Simulation summary

- HfPt3B (#221): DFT-PBEsol (remark: doubtful: the cell is unstable against strain in DFT) stiffness matrix element C11 341.3 GPa, stiffness matrix element C12 172.8 GPa, stiffness matrix element C44 -52.19 GPa
- HgZn3Se3Te (#25): PET-OMAD-S (machine-learned potential) Hill-averaged shear modulus GH 22.70 GPa, Young's modulus (Voigt–Reuss–Hill average) 59.96 GPa, Poisson's ratio from the Hill-averaged bulk and shear moduli 0.321, polycrystalline longitudinal elastic wave velocity vl 3.707 km s⁻¹, polycrystalline shear wave velocity 1.905 km s⁻¹, elastic Debye temperature θD 216.5 K